First-principles data

Formula	Functional	εd (surface-layer Zn, EF = 0) [eV]
Zn(0001) surface	r²SCAN+rVV10	-7.55